chalcopyrite CuGaTe2, temperature: 300, doping: 20 / DFT-r2SCAN / n-type conductivity mass at 300 K and a doping level of 10²⁰ cm⁻³: 0.28 m_0 / n-type Nv*K* at 300 K and a carrier density of 10²⁰ cm⁻³: 4.3 / doping-optimised n-type power factor along the most favourable axis at 300 K for a 10 fs scattering time: 9.3 μW/(cm K²) / inertial (conductivity) effective mass at 300 K with 10²⁰ holes/cm³: 0.47 m_0 / Fermi surface complexity factor at 300 K for a hole concentration of 10²⁰ cm⁻³: 1.7 / maximum p-type power factor along the best axis at 300 K (τ = 10 fs): 5.0 μW/(cm K²)
Na3Li4Ca4Bi5 in I-4, temperature: 300, doping: 20 / r2SCAN with spin-orbit coupling / n-type conductivity mass at 300 K and a doping level of 10²⁰ cm⁻³: 0.39 m_0 / power factor S²σ at optimal electron doping at 300 K for a relaxation time of 10 fs: 8.4 μW/(cm K²) / doping-optimised n-type power factor along the most favourable axis at 300 K for a 10 fs scattering time: 8.9 μW/(cm K²) / inertial (conductivity) effective mass at 300 K with 10²⁰ holes/cm³: 1.87 m_0 / p-type PF_max (300 K, τ = 10 fs): 12.5 μW/(cm K²) / maximum p-type power factor along the best axis at 300 K (τ = 10 fs): 13.1 μW/(cm K²)
KAsSeS in Cm, temperature: 300, doping: 20 / r2SCAN with spin-orbit coupling / n-type conductivity mass at 300 K and a doping level of 10²⁰ cm⁻³: 0.35 m_0 / power factor S²σ at optimal electron doping at 300 K for a relaxation time of 10 fs: 4.3 μW/(cm K²) / doping-optimised n-type power factor along the most favourable axis at 300 K for a 10 fs scattering time: 7.5 μW/(cm K²) / inertial (conductivity) effective mass at 300 K with 10²⁰ holes/cm³: 0.55 m_0 / p-type PF_max (300 K, τ = 10 fs): 5.9 μW/(cm K²) / maximum p-type power factor along the best axis at 300 K (τ = 10 fs): 11.1 μW/(cm K²)
AgPaSe3 in Cmcm, temperature: 300, doping: 20 / DFT-r2SCAN / n-type conductivity mass at 300 K and a doping level of 10²⁰ cm⁻³: 12.24 m_0 / n-type Nv*K* at 300 K and a carrier density of 10²⁰ cm⁻³: 0.9 / doping-optimised n-type power factor along the most favourable axis at 300 K for a 10 fs scattering time: 18.7 μW/(cm K²) / inertial (conductivity) effective mass at 300 K with 10²⁰ holes/cm³: 0.51 m_0 / Fermi surface complexity factor at 300 K for a hole concentration of 10²⁰ cm⁻³: 1.6 / maximum p-type power factor along the best axis at 300 K (τ = 10 fs): 8.8 μW/(cm K²)